Crystal  Symmetry  Case  Method  Result
GaLu$_{3}$N  Pm$\bar{3}$m, No. 221  -  DFT-PBEsol  bulk modulus 108 GPa
Al4NP3  Amm2  -0.75% biaxial strain in the (001) plane  DFT-PBEsol  volume 17 Å³ per atom
AlCr  Cmcm, No. 63  -  DFT-r2SCAN  net moment 0.5 μB per atom
TaBaO$_{3}$  P4/mmm, No. 123  -  N12  density of states within about 0.4 eV of the Fermi level 0.239 states/eV per atom
Hf$_{2}$SnSiO$_{8}$  Cmmm, No. 65  -  DFT (LDA)  volume 11 Å³ per atom
IrRu$_{5}$V$_{2}$  Amm2, No. 38  -  DFT (LDA)  density of states within about 0.2 eV of the Fermi level 1.329 states/eV per atom
ilmenite-type PbCaO$_{3}$  -  -  PBE0  elastic constant C33 156.1 GPa; elastic constant C44 49.95 GPa; Poisson's ratio (Hill average) 0.316; longitudinal speed of sound in a polycrystal 5.243 km/s; transverse speed of sound in a polycrystal 2.719 km/s; elastic Debye temperature 372.9 K
BaSrTi2N4  I-4  -  optB88-vdW  energy of mixing from BaTiN2 and SrTiN2 in the I-42d structure 15.53 meV/atom